DFT results

harmonic transition-state theory on optB88-vdW//rev-vdW-DF2 predicts that the reaction SiH2F* → SiH2* + F* on Ru/Si-terminated CsCl-type RuSi(110) (remark: the same calculation in rev-vdW-DF2 missed its lab check on barriers) has a log10 of the forward rate constant in s⁻¹ (200 °C) of 3.9, a log10 of the forward rate constant in s⁻¹ (300 °C) of 5.4, a log10 of the forward rate constant in s⁻¹ (400 °C) of 6.4 and a log10 of the backward rate constant in s⁻¹ (300 °C, per site at unit coverages) of 11.3.

r2SCAN + Boltzmann transport with a constant mean free path predicts that cubic LaB₆ in Pm-3m (r2SCAN structure) (remark: not checked against measurements) has a transverse orbital magnetoresistance Δρ/ρ (averaged over three axes, with field times mean free path at 100 T nm) of 1.1 %, a transverse orbital magnetoresistance Δρ/ρ (averaged over three axes, with field times mean free path at 1000 T nm) of 17 %, a longitudinal orbital magnetoresistance Δρ/ρ (averaged over three axes, with field times mean free path at 100 T nm) of 1.2 % and a longitudinal orbital magnetoresistance Δρ/ρ (averaged over three axes, with field times mean free path at 1000 T nm) of 16 %.

rev-vdW-DF2//r2SCAN+rVV10 gives the etch step (*Si)(*SiH)2SiF + HCl(g) → (*SiH)2SiClF + *SiH (HCl breaking the Si-Si back bond) on Si(110), with one H on each top Si atom (1.25 nm² cell) (remark: not checked against measurements) an adsorption energy before reaction (negative if bound) of -0.23 eV and a reaction energy (from the separated reactants to the product) of -0.59 eV.

PBEsol ΔSCF on r2SCAN+rVV10 geometries predicts that a surface O atom (bonded to H and Ga, and to Hf of the adsorbate; accepting an H bond from O; 0.7 Å below the adsorbate-free surface's top heavy atom) beside the adsorbed product of the step O-H* + Hf(NMe2)4 → O-Hf(NMe2)3* + HNMe2 on hydroxylated β-Ga2O3(010), with 5.8 terminal OH and 5.8 bridging OH per nm² (coverage 0.73 per nm²) (remark: its lab check passed, but had no case like this; the product may have lower forms) has a core-level O 1s binding energy (from the vacuum level of the adsorbate-free surface, calibrated to one measured line) of 536.35 eV and a core-level O 1s binding-energy shift (relative to the substrate's own line) of 0.58 eV.